Q: What does r²SCAN+rVV10 give for an isolated slab with 6 metal-atom layers built from bulk P42/nmc HfO2 in the (101) orientation (indexed on a 3.6 × 3.6 × 5.2 Å cell, bare, doped with 1 Ti for Hf per 45 Å² cell, dopants in the outermost cation layer) (remark: not checked against measurements; includes the doped film's leaving its phase)?
A: The ECN_av(Ti) is 3.6, the average bond length d_avg at the Ti site is 1.874 angstrom, the average net Bader charge per Ti atom is 2.26 e and the average change in the vectors between bonded atoms far from any dopant is 0.49 angstrom.